Computed values

rutile TiO2 with 6 Hf for Ti in 8 formula units, one quasi-random cell, stress-free, space group Cm, the ideal rutile cell's axes a ≤ b, single domain at 0 K and fixed strain; r2SCAN+rVV10 with PBEsol's Born charges and ε∞ (remark: this method missed its lab check; the cell is polar, so this may be a frozen ferroelectric's response; undoped rutile TiO2 comes out much too soft); lowest eigenvalue of ε(0) 32.9; middle eigenvalue of the static dielectric tensor 36.5; largest principal component of the total (electronic + ionic) static dielectric tensor 39.4
rutile-structured TiO2 with 1 gadolinium substituted for titanium and 1 interstitially incorporated hydrogen per 8 formula units, configuration: lowest energy found, geometry: stress-free, space group: P1, axes: ideal rutile with a ≤ b, single domain, 0 K, fixed strain; LDA (remark: the same calculation in r2SCAN+rVV10 missed its lab check; the cell is polar, so this may be a frozen ferroelectric's response; undoped rutile TiO2 comes out much too soft); lowest eigenvalue of ε(0) 32.4; middle eigenvalue of the static dielectric tensor 64.3; largest principal component of the total (electronic + ionic) static dielectric tensor 80.8
rutile TiO2 with 2 La for Ti and 2 Cl for O in 8 formula units, lowest arrangement found, stress-free, space group P1, the ideal rutile cell's axes a ≤ b, single domain at 0 K and fixed strain; LDA (remark: the same calculation in r2SCAN+rVV10 missed its lab check; the rutile cell is probably only metastable; the rutile cell is partly reconstructed; undoped rutile TiO2 comes out much too soft); lowest eigenvalue of ε(0) 11.7; middle eigenvalue of the static dielectric tensor 23.0; largest principal component of the total (electronic + ionic) static dielectric tensor 42.2
TiO2 in the rutile structure with Gd on 2 of the Ti sites and 1 O site left vacant in 16 formula units, configuration: lowest energy found, geometry: stress-free, space group: P1, axes: ideal rutile with a ≤ b, single domain, 0 K, fixed strain; PBEsol (remark: the same calculation in r2SCAN+rVV10 missed its lab check; the rutile cell is partly reconstructed; the rutile cell can't hold a distortion that may lower it; the cell is polar, so this may be a frozen ferroelectric's response; undoped rutile TiO2 comes out much too soft); lowest eigenvalue of ε(0) 35.0; middle eigenvalue of the static dielectric tensor 75.4; largest principal component of the total (electronic + ionic) static dielectric tensor 134
perovskite-structured CaTiO3, (111) film at +2% biaxial strain, space group Pc, pseudocubic axes a ≤ b ≤ c, single domain at 0 K and fixed strain; LDA (remark: the same calculation in r2SCAN+rVV10 missed its lab check; the cell is polar, so this may be a frozen ferroelectric's response; r2SCAN+rVV10 overestimates undoped CaTiO3's permittivity); lowest eigenvalue of ε(0) 207; middle eigenvalue of the static dielectric tensor 233; largest principal component of the total (electronic + ionic) static dielectric tensor 289
perovskite CaTiO3:Nb,N (1 Nb_Ti + 1 N_O per 8 f.u.), most stable configuration found, fully relaxed, P1 symmetry, pseudocubic a ≤ b ≤ c, clamped single-domain values at 0 K; r2SCAN+rVV10 with PBEsol's Born charges and ε∞ (remark: this method missed its lab check; functionals disagree on how polar it is; the cell is polar, so this may be a frozen ferroelectric's response; r2SCAN+rVV10 overestimates undoped CaTiO3's permittivity); lowest eigenvalue of ε(0) 106; middle eigenvalue of the static dielectric tensor 150; largest principal component of the total (electronic + ionic) static dielectric tensor 200
Ruddlesden-Popper-type Sr3Ti2O7, (001) film clamped to the lattice of SrRuO3, space group I4/mmm, the ideal Ruddlesden-Popper cell's axes a ≤ b, single domain at 0 K and fixed strain; r2SCAN+rVV10 with PBEsol's Born charges and ε∞ (remark: this method missed its lab check); lowest eigenvalue of ε(0) 26.8; middle eigenvalue of the static dielectric tensor 226; largest principal component of the total (electronic + ionic) static dielectric tensor 233
perovskite SrHfO3 with 1 Mg_Hf and 2 Ta_Hf substitutions in 8 formula units, lowest arrangement found, stress-free, space group P-1, pseudocubic axes a ≤ b ≤ c, single domain at 0 K and fixed strain; PBEsol (remark: the same calculation in r2SCAN+rVV10 missed its lab check); lowest eigenvalue of ε(0) 29.7; middle eigenvalue of the static dielectric tensor 32.1; largest principal component of the total (electronic + ionic) static dielectric tensor 39.5
rock-salt MgO with 4 Be for Mg in 16 formula units, one quasi-random cell, (001) film at 0% biaxial strain, space group P1, pseudocubic axes a ≤ b, single domain at 0 K and fixed strain; PBEsol (remark: the same calculation in r2SCAN+rVV10 missed its lab check; r2SCAN+rVV10 misses the rise in permittivity seen in real (Be,Mg)O films); lowest eigenvalue of ε(0) 9.16; middle eigenvalue of the static dielectric tensor 9.57; largest principal component of the total (electronic + ionic) static dielectric tensor 11.9
silicon-alloyed rutile TiO2 containing 1 Si in place of Ti per 8 formula units, coherent (110) film at -2% biaxial strain, one C2/m domain, ideal rutile axes chosen so that a ≤ b, 0 K, strain held constant; r2SCAN+rVV10 with PBEsol's Born charges and ε∞ (remark: this method missed its lab check; for one orientation of the dopants; undoped rutile TiO2 comes out much too soft); lowest eigenvalue of ε(0) 39.1; middle eigenvalue of the static dielectric tensor 55.2; largest principal component of the total (electronic + ionic) static dielectric tensor 66.3
Hf-alloyed CaTiO3 perovskite with 3 Hf on the Ti sublattice per 8 formula units, 1 SQS cell, unstressed, sp. gr. P1, a_pc ≤ b_pc ≤ c_pc, monodomain, 0 K, const. strain; r2SCAN+rVV10 with PBEsol's Born charges and ε∞ (remark: this method missed its lab check; the cell is polar, so this may be a frozen ferroelectric's response; r2SCAN+rVV10 overestimates undoped CaTiO3's permittivity); lowest eigenvalue of ε(0) 43.4; middle eigenvalue of the static dielectric tensor 73.1; largest principal component of the total (electronic + ionic) static dielectric tensor 96.4
TiO2 in the rutile structure with Al on 2 of the Ti sites and 1 O site left vacant in 16 formula units, most stable configuration found, (110)-oriented film, +2% in-plane biaxial strain, Cm symmetry, axes of the ideal rutile cell, a ≤ b, monodomain, fixed strain, 0 K; r2SCAN+rVV10 with PBEsol's Born charges and ε∞ (remark: this method missed its lab check; the rutile cell can't hold a distortion that may lower it; for one orientation of the dopants; the cell is polar, so this may be a frozen ferroelectric's response; undoped rutile TiO2 comes out much too soft); lowest eigenvalue of ε(0) 51.8; middle eigenvalue of the static dielectric tensor 200; largest principal component of the total (electronic + ionic) static dielectric tensor 302
anatase TiO2:La,Mo (2 La and 1 Mo at Ti sites, 8-formula-unit cell), lowest-energy configuration in the search, zero-stress geometry, symmetry P1, a ≤ b along the parent anatase axes, single-domain crystal at constant strain, 0 K; LDA (remark: the same calculation in r2SCAN+rVV10 missed its lab check; the anatase cell is probably only metastable; the anatase cell is partly reconstructed); lowest eigenvalue of ε(0) 16.5; middle eigenvalue of the static dielectric tensor 30.0; largest principal component of the total (electronic + ionic) static dielectric tensor 40.1
perovskite-structured NaTaO3, 0% biaxial strain in the (001) film plane, Pnma symmetry, pseudocubic axes a ≤ b, one domain, cell shape and volume fixed, 0 K; r2SCAN+rVV10 with PBEsol's Born charges and ε∞ (remark: this method missed its lab check; the soft mode is very sensitive to the pseudopotentials); lowest eigenvalue of ε(0) 108; middle eigenvalue of the static dielectric tensor 111; largest principal component of the total (electronic + ionic) static dielectric tensor 143
TiO2 in the rutile structure with Al on 2 of the Ti sites and 1 O site left vacant in 8 formula units, lowest arrangement found, (110) film strained 50% of the way to the lattice of RuO2, space group Cm, the ideal rutile cell's axes a ≤ b, single domain at 0 K and fixed strain; LDA (remark: the same calculation in r2SCAN+rVV10 missed its lab check; undoped rutile TiO2 comes out much too soft); lowest eigenvalue of ε(0) 30.5; middle eigenvalue of the static dielectric tensor 33.1; largest principal component of the total (electronic + ionic) static dielectric tensor 93.4
rutile-type TiO2 with 2 La on the Ti sublattice and 2 F on the O sublattice per 8-formula-unit cell, configuration: lowest energy found, geometry: stress-free, space group: P1, axes: ideal rutile with a ≤ b, single domain, 0 K, fixed strain; PBEsol (remark: the same calculation in r2SCAN+rVV10 missed its lab check; the rutile cell is partly reconstructed; undoped rutile TiO2 comes out much too soft); lowest eigenvalue of ε(0) 13.3; middle eigenvalue of the static dielectric tensor 43.9; largest principal component of the total (electronic + ionic) static dielectric tensor 46.6
rutile phase of TiO2, (110) film at -0.5% biaxial strain, space group Imma, the ideal rutile cell's axes a ≤ b, single domain at 0 K and fixed strain; PBEsol (remark: the same calculation in r2SCAN+rVV10 missed its lab check; its symmetry isn't settled; undoped rutile TiO2 comes out much too soft); lowest eigenvalue of ε(0) 180; middle eigenvalue of the static dielectric tensor 234; largest principal component of the total (electronic + ionic) static dielectric tensor 455
perovskite SrTiO3 with 1 Zn_Ti and 2 Nb_Ti substitutions in 8 formula units, most stable configuration found, fully relaxed, P1 symmetry, pseudocubic a ≤ b ≤ c, clamped single-domain values at 0 K; r2SCAN+rVV10 with PBEsol's Born charges and ε∞ (remark: this method missed its lab check; a very soft mode makes the permittivity uncertain along one axis; functionals give different space groups; the cell is polar, so this may be a frozen ferroelectric's response; omits the quantum motion that keeps real SrTiO3 non-polar); lowest eigenvalue of ε(0) 94.0; middle eigenvalue of the static dielectric tensor 443; largest principal component of the total (electronic + ionic) static dielectric tensor 660
a (110) superlattice of rutile TiO2 and ZrO2, 1 and 1 cation planes in turn, stress-free, space group Pc, the ideal rutile cell's axes a ≤ b, single domain at 0 K and fixed strain; r2SCAN+rVV10 with PBEsol's Born charges and ε∞ (remark: this method missed its lab check; the cell is polar, so this may be a frozen ferroelectric's response; undoped rutile TiO2 comes out much too soft); lowest eigenvalue of ε(0) 32.1; middle eigenvalue of the static dielectric tensor 52.1; largest principal component of the total (electronic + ionic) static dielectric tensor 98.4
Ruddlesden-Popper-type Sr3Zr2O7, stress-free, space group Cmc21, the ideal Ruddlesden-Popper cell's axes a ≤ b, single domain at 0 K and fixed strain; PBEsol (remark: not checked against measurements); lowest eigenvalue of ε(0) 19.1; middle eigenvalue of the static dielectric tensor 29.0; largest principal component of the total (electronic + ionic) static dielectric tensor 36.0
a (110) superlattice of rock-salt SrO and BaO, 2 and 2 cation planes in turn, stress-free, space group Pmmn, pseudocubic axes a ≤ b, single domain at 0 K and fixed strain; PBEsol (remark: not checked against measurements); lowest eigenvalue of ε(0) 35.3; middle eigenvalue of the static dielectric tensor 41.8; largest principal component of the total (electronic + ionic) static dielectric tensor 52.7
Ca-alloyed BaTiO3 perovskite with 7 Ca on the Ba sublattice per 8 formula units, one quasi-random cell, stress-free, space group Pm, pseudocubic axes a ≤ b ≤ c, single domain at 0 K and fixed strain; r2SCAN+rVV10 with PBEsol's Born charges and ε∞ (remark: this method missed its lab check; a very soft mode makes the permittivity uncertain along one axis; the cell is polar, so this may be a frozen ferroelectric's response); lowest eigenvalue of ε(0) 43.5; middle eigenvalue of the static dielectric tensor 101; largest principal component of the total (electronic + ionic) static dielectric tensor 219
Ruddlesden-Popper-type Ca4Zr3O10, stress-free, space group P21/c, the ideal Ruddlesden-Popper cell's axes a ≤ b, single domain at 0 K and fixed strain; r2SCAN+rVV10 with PBEsol's Born charges and ε∞ (remark: the Ruddlesden-Popper cell can't hold tilts that may lower it); lowest eigenvalue of ε(0) 21.9; middle eigenvalue of the static dielectric tensor 26.3; largest principal component of the total (electronic + ionic) static dielectric tensor 27.1
perovskite-structured KNbO3, (001) epilayer, biaxial strain 0%, SG R3m, pseudocubic a ≤ b, single domain, T = 0 K, const. strain; PBEsol (remark: the same calculation in r2SCAN+rVV10 missed its lab check; the cell is polar, so this may be a frozen ferroelectric's response); lowest eigenvalue of ε(0) 30.8; middle eigenvalue of the static dielectric tensor 52.5; largest principal component of the total (electronic + ionic) static dielectric tensor 53.4
anatase TiO2:Ga,P (1 Ga and 1 P at Ti sites, 8-formula-unit cell), lowest-energy configuration in the search, zero-stress geometry, symmetry P1, a ≤ b along the parent anatase axes, single-domain crystal at constant strain, 0 K; PBEsol (remark: the same calculation in r2SCAN+rVV10 missed its lab check; the cell is polar, so this may be a frozen ferroelectric's response); lowest eigenvalue of ε(0) 16.1; middle eigenvalue of the static dielectric tensor 36.0; largest principal component of the total (electronic + ionic) static dielectric tensor 38.4
perovskite SrTiO3, (110) film at -3% biaxial strain, space group Imma, pseudocubic axes a ≤ b, single domain at 0 K and fixed strain; LDA (remark: the same calculation in r2SCAN+rVV10 missed its lab check; functionals disagree on whether it's polar; omits the quantum motion that keeps real SrTiO3 non-polar); lowest eigenvalue of ε(0) 69.5; middle eigenvalue of the static dielectric tensor 450; largest principal component of the total (electronic + ionic) static dielectric tensor 580
anatase TiO2 with 2 Al for Ti and 1 O vacancy in 8 formula units, lowest arrangement found, (101) film at +2% biaxial strain, space group P-1, the ideal anatase cell's axes, single domain at 0 K and fixed strain; LDA (remark: the same calculation in r2SCAN+rVV10 missed its lab check; for one orientation of the dopants); lowest eigenvalue of ε(0) 14.7; middle eigenvalue of the static dielectric tensor 20.0; largest principal component of the total (electronic + ionic) static dielectric tensor 24.5
rutile TiO2 with 1 Mg for Ti and 2 Ta for Ti in 16 formula units, lowest arrangement found, stress-free, space group Cm, the ideal rutile cell's axes a ≤ b, single domain at 0 K and fixed strain; r2SCAN+rVV10 with PBEsol's Born charges and ε∞ (remark: this method missed its lab check; the rutile cell can't hold a distortion that may lower it; a very soft mode makes the permittivity uncertain along one axis; functionals disagree on how polar it is; the cell is polar, so this may be a frozen ferroelectric's response; undoped rutile TiO2 comes out much too soft); lowest eigenvalue of ε(0) 145; middle eigenvalue of the static dielectric tensor 188; largest principal component of the total (electronic + ionic) static dielectric tensor 510
anatase-phase TiO2 with 2 Bi substituted for Ti and 1 O atom removed in a cell of 16 formula units, lowest-energy configuration in the search, zero-stress geometry, symmetry P-1, a ≤ b along the parent anatase axes, single-domain crystal at constant strain, 0 K; LDA (remark: the same calculation in r2SCAN+rVV10 missed its lab check; the anatase cell is partly reconstructed); lowest eigenvalue of ε(0) 27.6; middle eigenvalue of the static dielectric tensor 35.3; largest principal component of the total (electronic + ionic) static dielectric tensor 51.0
superlattice of alternating (001) layers of rock-salt MgO and BeO, 2 and 1 cation planes in turn, stress-free, space group Cmc21, pseudocubic axes a ≤ b, single domain at 0 K and fixed strain; LDA (remark: not checked against measurements; the rock-salt cell is probably only metastable; functionals give different forms of the rock-salt cell; functionals disagree over twofold along one direction; functionals give different space groups; r2SCAN+rVV10 misses the rise in permittivity seen in real (Be,Mg)O films); lowest eigenvalue of ε(0) 10.4; middle eigenvalue of the static dielectric tensor 10.5; largest principal component of the total (electronic + ionic) static dielectric tensor 33.8
perovskite SrTiO3 with 1 Zn for Ti and 2 La for Sr in 8 formula units, lowest arrangement found, stress-free, space group P1, pseudocubic axes a ≤ b ≤ c, single domain at 0 K and fixed strain; LDA (remark: the same calculation in r2SCAN+rVV10 missed its lab check; the cell is polar, so this may be a frozen ferroelectric's response; omits the quantum motion that keeps real SrTiO3 non-polar); lowest eigenvalue of ε(0) 111; middle eigenvalue of the static dielectric tensor 130; largest principal component of the total (electronic + ionic) static dielectric tensor 191
rutile TiO2 with 1 La for Ti and 1 F for O in 8 formula units, lowest arrangement found, stress-free, space group P1, the ideal rutile cell's axes a ≤ b, single domain at 0 K and fixed strain; r2SCAN+rVV10 with PBEsol's Born charges and ε∞ (remark: this method missed its lab check; the rutile cell is partly reconstructed; the cell is polar, so this may be a frozen ferroelectric's response; undoped rutile TiO2 comes out much too soft); lowest eigenvalue of ε(0) 14.3; middle eigenvalue of the static dielectric tensor 50.7; largest principal component of the total (electronic + ionic) static dielectric tensor 52.1